HSE06 ΔSCF gives an added Si atom (bonded to 4 Si at 2.15 to 2.16 Å; 6.8 Å into the 4H-SiC from the interface) at Si on C's site (charge 0; 6.8 Å into the 4H-SiC from the interface) in a stack of SiO2 on a 4H-SiC(11-20) substrate (remark: atoms' shifts narrowly missed their lab check; one small model of the interface; the frozen core made Si's shifts 12% too large in test molecules) a Si 2p binding energy shift with respect to the average in the interior of defect-free 4H-SiC of -3.09 eV.

r2SCAN ΔSCF on HSE06 geometries gives a Si atom (bonded to 1 O at 1.69 Å and 3 Si at 2.35 to 2.36 Å; 1.7 Å from the defect's centre; 0.7 Å into the Si from the interface) at a regular Si-Si bond with added F (charge -1; 0.3 Å into the amorphous SiO2 from the interface) in a stack of SiO2-on-silicon system with (001) substrate orientation (remark: atoms' shifts narrowly missed their lab check; one small model of the interface; the passivant doesn't stay bonded at the defect; the frozen core made Si's shifts 12% too large in test molecules) a Si 2p core-level shift relative to the mean binding energy inside defect-free Si of 0.60 eV.